Calculated properties

Calculations on the gas-phase dissociative electron attachment e⁻ + MoCpCl(CO) → MoCp(CO)⁻ + Cl with CCSD(T)//ωB97X-D3(BJ) (remark: not checked against measurements; some of this molecule's thresholds have a large triples correction; a ground state's spin is unsure) yield a thermodynamic threshold energy at 0 K of 3.67 eV.

Calculations on a nearest-neighbor Oᵢ–Oᵢ pair in cubic Y₂O₃ (charge +1, spin 1/2, about C1 symmetry, nucleus: O with 1 O at 1.46 Å and 3 Y at 2.22 to 2.37 Å, part of the defect, 3.72 Å from the atom with the most spin) with r²SCAN on HSE06 geometries (remark: in a test radical the isotropic part was over 25% off the all-electron value) yield an isotropic part of the ¹⁷O hyperfine tensor of 0.01 MHz and a ¹⁷O anisotropic hfi parameter (A∥ − a)/2 of -0.58 MHz.

With RPBE//rev-vdW-DF2, we obtain for the reaction CH3CH2OH* → CH2CH2OH* + H* on Ir(111) precovered with 1.9 (MeCp) per nm² (1.61 nm² cell) (remark: any barrier to entering the layer is left out) a saddle-point energy with respect to the gaseous reactant of 1.53 eV.

With r²SCAN+rVV10, we obtain for the reaction O-Nb(OEt)4* + H2O → O-Nb(OH)(OEt)3* + EtOH (co-reactant's ligand exchange; following O-H* + Nb(OEt)5 → O-Nb(OEt)4* + EtOH; the grafted Nb is bonded to one O and one OH of the surface) on α-cristobalite SiO2(101) with 4.9 single silanols per nm² (1.63 nm² cell) a highest occupied orbital energy E_HOMO of the reacted slab (vacuum level at zero, any gaseous product desorbed) of -6.94 eV, an E_LUMO − E_vac of the slab after reaction, with any gaseous byproduct removed of -2.38 eV and a shift in the cell's dipole toward the vacuum after the step and purge of any gaseous product, referenced to the pre-step surface of 0.07 e Å.

With r²SCAN+rVV10, we obtain for SiHCl₃ adsorbed on the bare (111) facet of Al (coverage 0.91 per nm², reacted: split into SiHCl2 (on Al) and Cl (on Al), 1 Si-Cl bond opened) (remark: this method missed its lab check; other products may be lower) a reactive adsorption energy E_ads vs. gas-phase adsorbate (more negative = stronger binding) of -0.88 eV.

With ωB97X-D3(BJ), we obtain for the gas-phase protolysis Mo(N(CH3)2)4 + (CH3)3CNH2 → Mo((CH3)3CNH)(N(CH3)2)3 + HN(CH3)2 a ΔSr(T = 298 K, P = 1 bar) of 3.3 J/(mol K) and a ZPE contribution to the enthalpy of reaction of 1.8 kJ/mol.

With PBE0-D3(BJ)/SMD//B3LYP-D4, we obtain for the aqueous cleavage of the Ga-O bond of [Ga(OH)3-OSi(OH)3]⁻ (a cluster model of a silicate of Ga) by HF with H3O⁺ (3 further explicit waters, etchant at 1 mol/L, its parts already together, a path on which the metal first binds the new group) (remark: this method missed its lab check; the metal has fewer neighbors than in many solids, so may react far more easily than its film; the metal may hold too few waters; ωB97M-V's barriers on metals are below measured ones; forms with a further bridge, which can be much lower, were left out) a Gibbs free energy barrier at 25 °C (largest rise from the reactants or any preceding minimum) of 24.6 kJ/mol and a log10 of the Eyring rate constant per bond (s⁻¹) at 25 °C and 1 M preassociated etchant of 8.5.

Calculations on an O atom (bonded to 2 In and 1 Ga; 3.55 Å from the defect) at an O vacancy holding one H (charge +1; as H on metal; the missing O was bonded to 1 In, 1 Ga and 1 Zn; nearest metals Ga at 1.8 Å, Zn at 2.0 Å, In at 2.2 Å, In at 3.3 Å and In at 3.7 Å) in amorphous oxide with a metal composition of In:Ga:Zn = 10:1:1 with r²SCAN (remark: such values missed their lab check; a learned potential made the glass; the structure isn't a minimum in HSE06; the sign means little, as η is near 1) yield a C_Q (e²qQ/h) of ¹⁷O of 3.75 MHz and a ηQ of 0.93.